[r2SCAN] tetragonal YMnPt6 in P4/mmm, #123: wavelength at the reflectance minimum = 680 nm, reflectance R(λ_dip) = 54 %
[r2SCAN] D03 Ta3W in Fm-3m, #225: wavelength at the reflectance minimum = 570 nm, reflectance R(λ_dip) = 44 %
[r2SCAN] Ca2Cu4AuAs3 in P-4m2: wavelength at the reflectance minimum = 500 nm, reflectance R(λ_dip) = 37 %
[r2SCAN] tetragonal Ba2Pt4AgGe3 in P-4m2, #115: wavelength at the reflectance minimum = 400 nm, reflectance R(λ_dip) = 37 %
[r2SCAN] ZrPdPtAl in F-43m: wavelength at the reflectance minimum = 440 nm, reflectance R(λ_dip) = 28 %
[r²SCAN+U+rVV10] trigonal K2LiMnCl6 in P-3m1, #164: wavelength at the reflectance minimum = 650 nm, reflectance R(λ_dip) = 3 %
[r²SCAN+rVV10] monoclinic CaLa2YTe4 in P2/m, #10: wavelength at the reflectance minimum = 530 nm, reflectance R(λ_dip) = 10 %
[r2SCAN] Mg2AgAu in P4/mmm: wavelength at the reflectance minimum = 660 nm, reflectance R(λ_dip) = 76 %
[r2SCAN] Zn6GaAl5 in Cmmm: wavelength at the reflectance minimum = 650 nm, reflectance R(λ_dip) = 72 %
[r2SCAN] hexagonal LaRhPb in P-62m, #189: wavelength at the reflectance minimum = 420 nm, reflectance R(λ_dip) = 46 %
[r2SCAN] monoclinic Mo2P3 in C2/m, #12: wavelength at the reflectance minimum = 530 nm, reflectance R(λ_dip) = 42 %
[r2SCAN] hexagonal PaCuGe in P-6m2, #187: wavelength at the reflectance minimum = 740 nm, reflectance R(λ_dip) = 50 %
[r2SCAN] hexagonal RuZn15 in P-6m2, #187: wavelength at the reflectance minimum = 650 nm, reflectance R(λ_dip) = 56 %
[r2SCAN] cubic Y4ZnSe3 in Pm-3m, #221: wavelength at the reflectance minimum = 530 nm, reflectance R(λ_dip) = 25 %
[r2SCAN] Mg6Pd2Ag in P-3m1: wavelength at the reflectance minimum = 620 nm, reflectance R(λ_dip) = 57 %
[r2SCAN] tetragonal La2Pd3Ga4Sn in P-4m2, #115: wavelength at the reflectance minimum = 740 nm, reflectance R(λ_dip) = 52 %
[r2SCAN] tetragonal Ta2Nb in I4/mmm, #139: wavelength at the reflectance minimum = 570 nm, reflectance R(λ_dip) = 40 %
[r2SCAN] LaMgIrZn2 in Imm2: wavelength at the reflectance minimum = 560 nm, reflectance R(λ_dip) = 53 %
[r2SCAN] cubic ScAu2Al in Fm-3m, #225: wavelength at the reflectance minimum = 440 nm, reflectance R(λ_dip) = 40 %
[r2SCAN] rhombohedral Y2NiZn16 in R3m, #160: wavelength at the reflectance minimum = 570 nm, reflectance R(λ_dip) = 54 %
[r2SCAN] SrLaCuGe3 in Fmmm: wavelength at the reflectance minimum = 660 nm, reflectance R(λ_dip) = 43 %
[r2SCAN] rhombohedral Nb2Rh3In2 in R-3m, #166: wavelength at the reflectance minimum = 580 nm, reflectance R(λ_dip) = 47 %
[r2SCAN] hexagonal Ba5In5Si in P-6m2, #187: wavelength at the reflectance minimum = 480 nm, reflectance R(λ_dip) = 49 %
[r2SCAN] orthorhombic SrAuAl2 in Cmcm, #63: wavelength at the reflectance minimum = 500 nm, reflectance R(λ_dip) = 48 %